First-principles data

O vacancy with added H and OH near the interface of SiO2 on Si(001) (model 2), 0.8 Å on the silicon side of interface no. 1 / HISS (remark: one site in one model; a metastable level in HSE06; a lower structure may be missing; the same calculation in HSE06 missed its lab check) / ε(+2/+1) − E$_{VBM}$, Si: 0.47 eV